DFT results

Calculations on CsSnBrI2 perovskite [P4/mmm, No. 123] (biaxially strained by -1.5% in the (001) plane) with PBEsol (remark: doubtful) yield an E_strain of 3.345 meV per atom.
With PET-OMAD-S (machine-learned potential), we obtain for intermetallic ScHf3 [P6_3/mmc, No. 194] (under uniaxial strain of +1.6% in the [0001] direction, other dimensions fixed) an E_strain of 2.625 meV per atom and a uniaxial normal stress (compression negative) of 2.403 GPa.
Calculations on intermetallic PtAgCu3 [R3m, No. 160] (+3.6% biaxial strain in (11-20), no Poisson relaxation) with MACE-MPA-0 (machine-learned potential) yield an E_strain of 30.92 meV per atom and a half-trace of the in-plane stress tensor (compression negative) of 8.727 GPa.
With PET-MAD-S 1.6 (machine-learned potential), we obtain for ZrTi7N4 (zirconium titanium nitride) [Amm2, No. 38] (-2% strain applied along the [001] axis) an E_strain of 5.904 meV per atom and a uniaxial normal stress (compression negative) of -7.616 GPa.
Calculations on h-BN (+1.5% strain applied along the [0001] axis) with rev-vdW-DF2 yield an E_strain of 0.089 meV per atom and a uniaxial normal stress (compression negative) of 0.492 GPa.
With MACE-MPA-0 (machine-learned potential), we obtain for intermetallic Mn2Fe3Co3 [Pmm2, No. 25] (+3.6% strain applied along the [100] axis) an E_strain of -4.569 meV per atom and a uniaxial normal stress (compression negative) of -3.387 GPa.
With MACE-MPA-0 (machine-learned potential), we obtain for ZrRuGe2Si2 [C2, No. 5] (-3% strain applied along the [010] axis) an E_strain of 6.162 meV per atom and a uniaxial normal stress (compression negative) of -4.423 GPa.
Calculations on an ultrathin sheet of In6TeS5 (uniaxially strained by +1.5% along a shortest lattice vector) with PBEsol yield an E_strain of 0.937 meV per atom and a uniaxial stress as force per unit width (positive for tension) of 0.803 N/m.
Calculations on Ga4Te2SeS [P3m1, No. 156] (biaxially strained by -1.2% in the (0001) plane) with PBE+D3(BJ) yield an E_strain of 2.250 meV per atom and a half-trace of the in-plane stress tensor (compression negative) of -1.164 GPa.
With PET-MAD-S 1.6 (machine-learned potential), we obtain for an ultrathin sheet of PbGeS2Se2 (in-plane strain: +0.8%, biaxial) an E_strain of 1.348 meV per atom and a mean normal membrane stress (tension positive) of 0.671 N/m.
With SevenNet-l3i5 (machine-learned potential), we obtain for In2PAs [Pm, No. 6] (biaxially strained by +0.5% in the (001) plane) an E_strain of 0.461 meV per atom and a half-trace of the in-plane stress tensor (compression negative) of 0.521 GPa.
With MEAM (force field), we obtain for delta-TiN (+1.6% strain applied along the [001] axis) an E_strain of 4.357 meV per atom and a uniaxial normal stress (compression negative) of 8.948 GPa.
Calculations on Pt4SiGe3 [Pm, No. 6] (biaxially strained by +2% in the (001) plane) with PET-MAD-S 1.6 (machine-learned potential) yield an E_strain of 7.643 meV per atom and a half-trace of the in-plane stress tensor (compression negative) of 3.615 GPa.
With r2SCAN, we obtain for cubic perovskite BaTiO3 (under uniaxial strain of -3.6% in the [110] direction, other dimensions fixed) an E_strain of 19.33 meV per atom and a uniaxial normal stress (compression negative) of -14.06 GPa.
With r2SCAN, we obtain for Ga6AsSb5 [Cm] (+1% biaxial strain in the (001) plane) an E_strain of 1.985 meV per atom and a half-trace of the in-plane stress tensor (compression negative) of 1.183 GPa.
With GFN1-xTB (tight binding), we obtain for Ti8N5 (titanium nitride) [P-4m2, No. 115] (biaxially strained by +1.5% in the (100) plane) an E_strain of 3.132 meV per atom and a half-trace of the in-plane stress tensor (compression negative) of 2.669 GPa.
Calculations on SnSiO4 [P2] (+1.5% uniaxial strain along [100]) with MACE-MPA-0 (machine-learned potential) yield an E_strain of 0.710 meV per atom and a uniaxial normal stress (compression negative) of 1.017 GPa.
Calculations on WTi3O8 (tungsten titanium oxide) [C2/m, No. 12] (biaxially strained by +1.5% in the (010) plane) with LDA (remark: doubtful) yield an E_strain of 5.958 meV per atom and a half-trace of the in-plane stress tensor (compression negative) of 6.105 GPa.
Calculations on Ga7Te10 (gallium telluride) [R32, No. 155] (+2% biaxial strain in (0001), no Poisson relaxation) with PET-MAD-S 1.6 (machine-learned potential) yield an E_strain of 2.946 meV per atom and a half-trace of the in-plane stress tensor (compression negative) of 0.712 GPa.
With PET-OMAD-S (machine-learned potential), we obtain for NiAs-type MoN (+2% strain applied along the [1-100] axis) an E_strain of 4.369 meV per atom and a uniaxial normal stress (compression negative) of 7.125 GPa.
With PET-OMat-S+D3(BJ) (machine-learned potential), we obtain for YScAlN3 (yttrium scandium aluminum nitride) [P3m1, No. 156] (+1.6% strain applied along the [1-100] axis) an E_strain of 2.320 meV per atom and a uniaxial normal stress (compression negative) of 4.074 GPa.
Calculations on intermetallic WAl4 [Cm, No. 8] (biaxially strained by +1% in the (010) plane) with PBE yield an E_strain of 2.489 meV per atom and a half-trace of the in-plane stress tensor (compression negative) of 2.471 GPa.
With PBE+D3(BJ), we obtain for AlSb (aluminum antimonide) [F-43m, No. 216] (under uniaxial strain of +1.6% in the [110] direction, other dimensions fixed) an E_strain of 2.220 meV per atom and a uniaxial normal stress (compression negative) of 1.526 GPa.
Calculations on In6GaSb7 [R3m] (+1.6% biaxial strain in the (0001) plane) with PET-OMAD-S (machine-learned potential) yield an E_strain of 4.772 meV per atom and a half-trace of the in-plane stress tensor (compression negative) of 1.429 GPa.
Calculations on ZnTe (zinc telluride) [F-43m, No. 216] (biaxially strained by +1% in the (001) plane) with PBEsol yield an E_strain of 0.933 meV per atom and a half-trace of the in-plane stress tensor (compression negative) of 0.652 GPa.
With PBEsol+D3(BJ), we obtain for zinc-blende InAs [F-43m] (+2.4% biaxial strain in the (111) plane) an E_strain of 11.42 meV per atom and a half-trace of the in-plane stress tensor (compression negative) of 2.676 GPa.
With PET-OMAD-S+D3(BJ) (machine-learned potential), we obtain for 2H-WSe2 [P6_3/mmc, No. 194] (biaxially strained by -0.8% in the (0001) plane) an E_strain of 1.983 meV per atom and a half-trace of the in-plane stress tensor (compression negative) of -2.142 GPa.
With PET-OMat-S (machine-learned potential), we obtain for WTi4C5 (tungsten titanium carbide) [R-3m, No. 166] (under uniaxial strain of +3.6% in the [0001] direction, other dimensions fixed) an E_strain of 18.87 meV per atom and a uniaxial normal stress (compression negative) of 16.19 GPa.
With PET-OMat-S (machine-learned potential), we obtain for Pt3NiGe2Si2 [Pm, No. 6] (biaxially strained by +1.2% in the (001) plane) an E_strain of 2.983 meV per atom and a half-trace of the in-plane stress tensor (compression negative) of 2.543 GPa.
Calculations on Ca2FeMoO6 (calcium iron molybdenum oxide) [P2_1/c, No. 14] (biaxially strained by +3% in the (010) plane) with PET-MAD-S 1.6 (machine-learned potential) yield an E_strain of 17.65 meV per atom and a half-trace of the in-plane stress tensor (compression negative) of 8.314 GPa.
With rigid-ion Morse (force field), we obtain for Ba2ZrTiO6 (barium zirconium titanium oxide) [Fm-3m, No. 225] (+0.5% strain applied along the [001] axis) an E_strain of 0.194 meV per atom and a uniaxial normal stress (compression negative) of 0.897 GPa.
With PET-OMat-S (machine-learned potential), we obtain for SiGe [Pmm2, No. 25] (biaxially strained by +1.6% in the (001) plane) an E_strain of 4.577 meV per atom and a half-trace of the in-plane stress tensor (compression negative) of 2.098 GPa.